DFT results

Calculations on the reaction SiF2N(CH3)2* → N(CH3)2* + SiF2* on Co/Si-terminated CoSi2(110) with rev-vdW-DF2 (remark: the saddle has no imaginary mode on a rigid slab) yield a N-Si distance in the transition state (breaking bond) of 3.00 Å, a net Bader charge on the adsorbate in the transition state of -0.54 e and a zero-point correction to the forward barrier of -0.06 eV.